First-principles data

Calculations on α-Na$_{2}$MgPb with r2SCAN yield an rms displacement of Na along c at 298 K of 0.157 Å, a u$_{rms}$,⊥c(Na, 298 K) of 0.172 Å, an rms displacement of Mg along c at 298 K of 0.186 Å, a u$_{rms}$,⊥c(Mg, 298 K) of 0.118 Å, an rms displacement of Pb along c at 298 K of 0.135 Å and a u$_{rms}$,⊥c(Pb, 298 K) of 0.105 Å.

With r2SCAN, we obtain for Zr$_{3}$Cu$_{4}$Si$_{2}$ in P$\bar{6}$2m, #189 an rms displacement of Zr along c at 298 K of 0.066 Å, a u$_{rms}$,⊥c(Zr, 298 K) of 0.065 Å, an rms displacement of Cu along c at 298 K of 0.078 Å, a u$_{rms}$,⊥c(Cu, 298 K) of 0.076 Å, an rms displacement of Si along c at 298 K of 0.062 Å and a u$_{rms}$,⊥c(Si, 298 K) of 0.070 Å.